Computed values

According to DFT-r2SCAN, Ca3Si8H (R-3m) has an E_form of -0.34 eV per atom.
At the DFT-r2SCAN level, AlAuReSi (P4/nmm, No. 129) shows an E_form of -0.44 eV per atom.
According to r²SCAN+rVV10, MnGeO4 (I41md) has an E_form of -1.98 eV per atom.
At the DFT-r2SCAN level, TaZn2N3 (Cmc21, No. 36) shows a modulus of rigidity (G) of 60 GPa and an E of 161 GPa.
According to DFT-r2SCAN, the neutral point defect Vac_N in Zr7Hf2Mg3Li12N18 (Cm, No. 8) (μ_N at the N-rich limit) has a formation energy E_f of 4.19 eV.
At the DFT-HSE06 level, LaNd2TaO7 (Cmcm) (elements: La and Nd) shows a formation energy E_f of the most favorable La–Nd swap defect of 0.13 eV.
According to r²SCAN+U, Ca3WO6 (tricalcium tungstate) (R3, No. 146) has a compression modulus of 119 GPa.
At the DFT-r2SCAN level, Os6Y2Sr2NaSi6 (Amm2, No. 38) shows a cell volume per atom of 21.2 A^3/atom.
At the r²SCANh level, TcCdAg23Sb7O32 (C2, No. 5) (remark: the magnetic order is undecided) shows a maximum local moment m_max of 1.75 Bohr magnetons and a saturation magnetisation μ_0M_s of 0.04 T.
At the r²SCAN+rVV10 level, NaAc5Se8 (I-4) shows a compression modulus of 58 GPa.
According to DFT-r2SCAN, Al3PtNi2 (P-3m1, No. 164) has a modulus of rigidity (G) of 62 GPa and an E of 167 GPa.
At the DFT-PBEsol level, CoTaTi (I4mm, No. 107) shows a modulus of rigidity (G) of 68 GPa and an E of 182 GPa.
According to DFT-HSE06, skutterudite cobalt triarsenide (Im-3, No. 204) has a computed E_g^dir of 0.66 eV. Experimentally, CoAs3 (Im-3) has a band gap of 0.18 eV (skutterudite, polycrystal, hot-pressed, thermal gap from resistivity).
At the r²SCAN+rVV10 level, a (1 1 0) slab of RbSiF5 (C2, No. 5) shows a surface energy of 0.18 J/m^2.
According to r²SCAN+rVV10, EuSc22HfTe12S24 (Pmm2) has a modulus of rigidity (G) of 32 GPa and an E of 81 GPa.
According to DFT-r2SCAN, Rb2TcO4 (I4/mmm) has a crystal density of 5.01 g/cm3, an E_hull (compound itself excluded from the hull) of 117 meV/atom and a cohesive energy of 4.46 eV per atom.
According to DFT-r2SCAN, a (1 1 0) slab of RuHfSb (F-43m, No. 216) has a workfunction of 4.06 eV.
According to the study of adsorption in HSE06+D4 (starting from r²SCAN's structures), a (0 0 1) slab of Ga7Ru8Ta2Ge (Amm2, No. 38) (remark: on one of two sides that nearly tie) has a H* adsorption energy ΔE_ads (hybrid DFT, HSE06+D4) of -0.57 eV, an energy of adsorption of CO from the D4-corrected HSE06 hybrid functional of -0.40 eV and a HSE06+D4 adsorption energy difference ΔE_H* − ΔE_CO* of -0.17 eV.
At the DFT-r2SCAN level, Al2ZnCa2GeSi2 (P3m1, No. 156) shows an average energy of a set of vacancies of 1.93 eV.
At the DFT-r2SCAN level, InNiCu2 (Pmmn, No. 59) shows a cell volume per atom of 13.3 A^3/atom.
According to r²SCAN+rVV10, a (0001) slab of Mo2SeS3 (P3m1, No. 156) has a surface energy of 0.20 J/m^2.
At the DFT-HSE06 level, VSrSi2O6 (C2/c, No. 15) shows a computed bandgap energy of 3.46 eV.
According to r²SCAN+rVV10, In4Zn5As4Te5 (Imm2, No. 44) has a crystal density of 5.66 g/cm3 and an E_hull (compound itself excluded from the hull) of 4 meV/atom.
At the scattering in proportion to the density of states in r²SCAN with spin-orbit coupling level, Nb2TaN3 (P-6m2, No. 187) (temperature: 300, doping: 20) shows a Seebeck coefficient at room temperature and an electron concentration of 10²⁰ cm⁻³ with a scattering rate proportional to the density of states of -31 μV K⁻¹ and a thermopower at p = 10²⁰ cm⁻³ and T = 300 K with a scattering rate proportional to the density of states of -24 μV K⁻¹.
According to vdW-DF-cx, Ga2Se5 (C2/m) has a crystal density of 5.23 g/cm3 and an E_hull (compound itself excluded from the hull) of 12 meV/atom.
At the r²SCAN+rVV10 level, CuLuS2 (C2/m, No. 12) shows a crystal density of 6.57 g/cm3, an E_hull (compound itself excluded from the hull) of 56 meV/atom and a cohesive energy of 5.21 eV per atom.
At the DFT-r2SCAN level, delafossite AlAuO2 (R-3m, No. 166) shows a modulus of rigidity (G) of 77 GPa and an E of 205 GPa.
At the DFT-r2SCAN level, Ba3AgCdS3F3 (P-4m2) shows a crystal density of 5.26 g/cm3, an E_hull (compound itself excluded from the hull) of 12 meV/atom and a cohesive energy of 4.51 eV per atom.
At the DFT-PBEsol level, Ir17Ru10 (F-43m, No. 216) shows a cell volume per atom of 13.8 A^3/atom.
At the DFT-r2SCAN level, a (1 0 0) slab of TaLaCaSrO6 (P21, No. 4) shows a VBM depth below vacuum of 5.64 eV.
At the DFT-r2SCAN level, the (0001) surface of InP3 (R-3m) (remark: on (0001), nearest to In and P) shows an energy of dissociatively adsorbed CH4 with adjacent fragments, using the r²SCAN functional of 0.19 eV.
At the r²SCAN+rVV10 level, Mg2Pb3Se5 (R-3m, No. 166) shows a cell volume per atom of 25.5 A^3/atom.